La6FeBi2 (space group Fm-3m, No. 225) by r2SCAN+rVV10 => interband ε2 (3 eV) 17, interband ε2 (5 eV) 8.3
Pd2Cu9Au (space group P4/mmm, No. 123) by r2SCAN => interband ε2 (3 eV) 8.8, interband ε2 (5 eV) 5.2
CaMg11Pd (space group C2/m, No. 12) by r2SCAN => interband ε2 (0.5 eV) 131, interband ε2 (0.75 eV) 63, interband ε2 (1 eV) 38, interband ε2 (1.25 eV) 27, interband ε2 (1.5 eV) 21, interband ε2 (2 eV) 13
Ti4N3 (space group C2/m, No. 12) by r2SCAN => interband ε2 (0.5 eV) 42, interband ε2 (0.75 eV) 29, interband ε2 (1 eV) 26, interband ε2 (1.25 eV) 28, interband ε2 (1.5 eV) 28, interband ε2 (2 eV) 19
Hf3Ga (space group Cmcm, No. 63) by r2SCAN => interband ε2 (3 eV) 11, interband ε2 (5 eV) 8.6
Mg6Zn5Ga (space group Cmmm, No. 65) by r2SCAN => interband ε2 (0.5 eV) 119, interband ε2 (0.75 eV) 91, interband ε2 (1 eV) 59, interband ε2 (1.25 eV) 24, interband ε2 (1.5 eV) 13, interband ε2 (2 eV) 6.7
PdPtAgSb (space group F-43m, No. 216) by r2SCAN => interband ε2 (0.5 eV) 70, interband ε2 (0.75 eV) 58, interband ε2 (1 eV) 30, interband ε2 (1.25 eV) 10, interband ε2 (1.5 eV) 6.3, interband ε2 (2 eV) 8.1
Ti8CO3 (space group C2/m, No. 12) by r2SCAN => interband ε2 (3 eV) 14, interband ε2 (5 eV) 7.2
Sr2Pt3AuBi4 (space group P-4m2, No. 115) by r2SCAN+rVV10 => interband ε2 (3 eV) 11, interband ε2 (5 eV) 7.9
YSn3 (space group Amm2) by r2SCAN => interband ε2 (0.5 eV) 107, interband ε2 (0.75 eV) 80, interband ε2 (1 eV) 68, interband ε2 (1.25 eV) 50, interband ε2 (1.5 eV) 37, interband ε2 (2 eV) 26
TiVCu (space group P4/nmm, No. 129) by r2SCAN => interband ε2 (3 eV) 20, interband ε2 (5 eV) 8.5
Ca3Mg4Rh4 (space group Immm, No. 71) by r2SCAN => interband ε2 (3 eV) 12, interband ε2 (5 eV) 2.7
RhPd3 (space group Pm-3m) by r2SCAN => interband ε2 (3 eV) 11, interband ε2 (5 eV) 4.8
YScZr2N4 (space group Imma, No. 74) by r2SCAN => interband ε2 (0.5 eV) 11, interband ε2 (0.75 eV) 4.5, interband ε2 (1 eV) 3.1, interband ε2 (1.25 eV) 1.8, interband ε2 (1.5 eV) 1.1, interband ε2 (2 eV) 0.50
Y2CuZn (space group P4/mmm, No. 123) by r2SCAN => interband ε2 (0.5 eV) 45, interband ε2 (0.75 eV) 37, interband ε2 (1 eV) 34, interband ε2 (1.25 eV) 18, interband ε2 (1.5 eV) 12, interband ε2 (2 eV) 12
Ba3Pt7In2 (space group R-3m, No. 166) by r2SCAN => interband ε2 (0.5 eV) 64, interband ε2 (0.75 eV) 39, interband ε2 (1 eV) 36, interband ε2 (1.25 eV) 26, interband ε2 (1.5 eV) 22, interband ε2 (2 eV) 21
Ca3Rh2H (space group C2/c) by r2SCAN => interband ε2 (3 eV) 12, interband ε2 (5 eV) 4.5
SrAl3 (space group P63/mmc, No. 194) by r2SCAN => interband ε2 (3 eV) 12, interband ε2 (5 eV) 4.5
TaV5Pt2 (space group P-4m2, No. 115) by r2SCAN => interband ε2 (0.5 eV) 117, interband ε2 (0.75 eV) 69, interband ε2 (1 eV) 52, interband ε2 (1.25 eV) 49, interband ε2 (1.5 eV) 47, interband ε2 (2 eV) 37
ZrCu3Ga (space group P21/m, No. 11) by r2SCAN => interband ε2 (3 eV) 15, interband ε2 (5 eV) 9.8
ScTi2AuN (space group P4/mmm, No. 123) by r2SCAN => interband ε2 (3 eV) 11, interband ε2 (5 eV) 6.9
Ba3Pd2O7 (space group I4/mmm) by r2SCAN => interband ε2 (0.5 eV) 5.1, interband ε2 (0.75 eV) 4.7, interband ε2 (1 eV) 6.1, interband ε2 (1.25 eV) 7.2, interband ε2 (1.5 eV) 5.3, interband ε2 (2 eV) 4.7
Nb9Mo7 (space group Pm-3m, No. 221) by r2SCAN => interband ε2 (3 eV) 20, interband ε2 (5 eV) 21
ThRu2GeSi (space group I4mm, No. 107) by r2SCAN => interband ε2 (3 eV) 11, interband ε2 (5 eV) 12